{"compound": "monoclinic indium gallium zinc oxide (InGaZnO4)", "space_group": "P2/m", "system": "vacancy–N complex (VIn–NO), Ga and Zn ordered in rows, charge -1, spin 1/2, on the In site with 6 O at a mean 2.19 Å and the O site with 1 Ga and 3 In at a mean 2.15 Å, about C1 symmetry, nucleus: In with 6 O at 2.08 to 2.31 Å, 3.11 Å from the atom with the most spin", "method": "DFT-HSE06", "remark": "this charge is never the stable one; the isotropic part lacks core polarization", "smallest-magnitude principal value of the ¹¹⁵In hyperfine tensor [MHz]": 9.17, "intermediate-magnitude principal value of the ¹¹⁵In hyperfine tensor [MHz]": 9.56, "¹¹⁵In HFC tensor principal value of greatest magnitude [MHz]": 14.8}
{"compound": "cubic In2O3", "system": "Mo–Ga complex (MoIn–GaIn), charge +1, spin 1, on the In site with 6 O at a mean 2.18 Å and the In site with 6 O at a mean 2.19 Å, about C1 symmetry, nucleus: In with 6 O at 2.13 to 2.26 Å, 3.38 Å from the atom with the most spin", "method": "DFT-HSE06", "remark": "the isotropic part lacks core polarization", "smallest-magnitude principal value of the ¹¹⁵In hyperfine tensor [MHz]": 107, "intermediate-magnitude principal value of the ¹¹⁵In hyperfine tensor [MHz]": 107, "¹¹⁵In HFC tensor principal value of greatest magnitude [MHz]": 113}
{"compound": "zinc-blende InP", "system": "vacancy–Si complex (VIn–SiIn), charge -1, spin 1/2, about C1 symmetry, nucleus: In with 4 P at 2.54 to 2.57 Å, 2.55 Å from the atom with the most spin", "method": "DFT-HSE06", "remark": "the isotropic part lacks core polarization", "smallest-magnitude principal value of the ¹¹⁵In hyperfine tensor [MHz]": -90.5, "intermediate-magnitude principal value of the ¹¹⁵In hyperfine tensor [MHz]": -96.1, "¹¹⁵In HFC tensor principal value of greatest magnitude [MHz]": -102}
{"compound": "Ge-I", "system": "S–In complex (SGe–InGe), at the measured lattice, charge 0, spin 1/2, about C3v symmetry, nucleus: In with 3 Ge at 2.56 Å and 1 S at 2.65 Å, part of the defect, 4.03 Å from the atom with the most spin", "method": "DFT-HSE06", "remark": "the cell is far too small for this state; sensitive to the k-mesh; rough, as it's sensitive to the k-mesh; the isotropic part lacks core polarization", "smallest-magnitude principal value of the ¹¹⁵In hyperfine tensor [MHz]": 22.0, "intermediate-magnitude principal value of the ¹¹⁵In hyperfine tensor [MHz]": 22.0, "¹¹⁵In HFC tensor principal value of greatest magnitude [MHz]": 27.6}